Within optPBE-vdW, Nb₂WTiSi₄ [No. 25] is found to have a N(E) within ~0.4 eV of EF of 0.541 states/eV per atom.
Within r2SCAN+SOC, the (10-10) surface of PtAg5 [P-62m] (8.5 Å film) (remark: doubtful: it includes the strain energy of another functional's geometry) is found to have a surface energy γ of 1.08 J m-2.
The neutral point defect V_C in Zr₄ZnC₂Bi [No. 187] (supercell of 32 atoms) was studied in r²SCAN, where its N(E) within ~0.4 eV of EF equals 0.541 states/eV per atom.
Cd2SeTe [I-42d] was studied in HSE06, where its calculated direct band gap equals 1.419 eV.
A (101̄0) surface slab of CaPtAl (approximately 12 Å thick, indexed in the unit cell of the ordered structure) was studied in PBEsol, where its lattice constant a equals 4.287 angstrom, its length of lattice vector b equals 6.840 angstrom, its mean nearest-neighbour (NN) spacing equals 2.675 angstrom and its z_max − z_min of the atomic positions equals 10.89 angstrom.
Within HSE06, the point defect Ge_B (site 1 of 2) in Fe₂B₂O₅ [No. 2] (1 out of 8) is found to have a total magnetic moment per cell of 33 μB and a highest spin magnetic moment among all atomic sites of 3.788 μB.
Within r²SCAN, Ag substituting for Ni (site 3 of 5) in Ni12ZnSb3 [P4/mmm] (8.33% Ag) is found to have a N(E) within ~0.4 eV of EF of 0.748 states/eV per atom.
The neutral point defect V_Ag (site 6 of 7) in Ag₁₄GaSn [No. 38] (supercell of 32 atoms) was studied in r²SCAN, where its mean outward relaxation of the nearest neighbours around the defect equals -0.038 angstrom and its largest host-atom relaxation distance equals 0.170 angstrom.
Within vdW-DF-cx, the neutral point defect V_Ca (site 2 of 2) in Ca₂RuAgO₆ [No. 146] (supercell of 40 atoms) is found to have a total magnetic moment per cell of 2 μB and a highest spin magnetic moment among all atomic sites of 0.431 μB.
Within PBEsol, Fe₅NiAl₆ (010) [No. 65] (slab thickness = 12.1 Å) is found to have a mean nearest-neighbour (NN) spacing of 2.436 angstrom, a film thickness measured between the outermost atomic centers of 10.52 angstrom and a shortest interatomic distance of 2.402 angstrom.
The neutral point defect Oᵢ in BaMg₃La₂ [No. 123] (supercell of 24 atoms) was studied in PBEsol, where its N(E) within ~0.4 eV of EF equals 0.971 states/eV per atom.
Within HSE06, the (110) surface of Mg2HfO4 [C2/m] (12.6 Å film) is found to have a calculated bandgap energy of 4.69 eV.
Within r²SCAN, Ba₃CaTe₂Se₂ [No. 65] is found to have an E_f of -2.13 eV/atom.
Within r2SCAN+D3(BJ), a two-dimensional (2D) nanosheet of Ag₂HfCl₆ [No. 162] (3 monolayers) is found to have an electron affinity χ of 4.12 eV.
The neutral point defect V_Ru (site 1 of 4) in Ti₃Ru₈Al₅ [No. 107] (pure-element reservoirs, 32-atom supercell) was studied in HSE06 (remark: doubtful: it includes the strain energy of another functional's geometry), where its formation energy equals 2.23 eV.
The point defect As_Ge (next to 6 Os and 3 Sc) in ScOsGe [No. 189] (1 out of 9) was studied in MS-PBEl (remark: doubtful: it includes the strain energy of another functional's geometry), where its substitution energy equals 0.12 eV.